{"formula": "oxygen vacancy near the Al2O3/Al0.25Ga0.75N(0001) interface", "case": "1.1 Å into amorphous Al2O3 from interface 2 (N face, (000-1), of Al0.25Ga0.75N), site bonded to 3 Al", "xc": "HSE06", "remark": "one site in one model; shallow levels aren't counted; a nearby site is lower; a lower state of another sort isn't counted; the defect moves or rebonds away from this site; a lower structure may be missing", "stable charge with the Fermi level at the VBM of Al0.25Ga0.75N [e]": 2, "stable charge with the Fermi level at the CBM of Al0.25Ga0.75N [e]": 0.00}
{"formula": "N vacancy near the Si3N4/Al0.25Ga0.75N interface, polar faces of Al0.25Ga0.75N", "case": "5.3 Å into amorphous Si3N4 from interface 2 (N face, (000-1), of Al0.25Ga0.75N), site bonded to 3 Si", "xc": "TASK", "remark": "one site in one model; shallow levels aren't counted; includes a wider rearrangement of the stack", "stable charge with the Fermi level at the VBM of Al0.25Ga0.75N [e]": 3, "stable charge with the Fermi level at the CBM of Al0.25Ga0.75N [e]": -1}